First-principles data

Within r2SCAN, MnSn2 (I4/mcm) is found to have a shear modulus G of 41 GPa and an elastic modulus (E) of 99 GPa.
Ni3InGa2 (P6/mmm) was studied in r2SCAN, where its shear modulus G equals 70 GPa and its elastic modulus (E) equals 178 GPa.
Within r2SCAN, tetragonal HfMgO6Te (P4_2nm) is found to have a shear modulus G of 97 GPa and an elastic modulus (E) of 246 GPa.
Nb3TeIBr3Cl3 (P-3m1) was studied in r2SCAN+rVV10, where its shear modulus G equals 15 GPa and its elastic modulus (E) equals 37 GPa.
Within r2SCAN, Hf3BeB4C (P-6m2) is found to have a shear modulus G of 239 GPa and an elastic modulus (E) of 541 GPa.
Within r2SCAN, Al6O3(PO4)4 (C2) is found to have a shear modulus G of 37 GPa and an elastic modulus (E) of 88 GPa.
FeN (Fm-3m) was studied in r2SCAN, where its shear modulus G equals 117 GPa and its elastic modulus (E) equals 299 GPa.
Within r2SCAN+rVV10, trigonal C29H4 (P-3m1) is found to have a shear modulus G of 113 GPa and an elastic modulus (E) of 270 GPa.